Calculated properties

aqueous [AlF4(H2O)2]⁻, octahedral, singlet by B3LYP-D4/C-PCM with no outer waters -> shortest Al–F bond length 1.774 Å, greatest distance from Al to a bonded F atom 1.779 Å, d(Al–OH2) 2.098 Å
the gas-phase oxidative addition Ir(acac)(CO) + CH4 → IrH(acac)(CH3)(CO), acac: acetylacetonate by ωB97X-D3(BJ) -> entropy change at 298 K and 1 bar from the separated reactants to the singlet activated complex of step 2 of 2 -138.3 J/(mol K), ZPE(TS) − ΣZPE(separated reactants) for step 2 of 2 on the singlet path -0.1 kJ mol⁻¹